DFT results

According to LDA, a (110)-oriented zinc-blende SnGe surface (H-capped slab of thickness 8.8 Å) has an electron affinity (EA) of 4.06 eV. According to PBE, a (010)-oriented YTaSi$_2$ surface (Pmc2$_1$) (5.3 Å thick) (remark: doubtful: it includes the strain energy of another functional's geometry) has a surface energy per unit area of 1.53 J/m².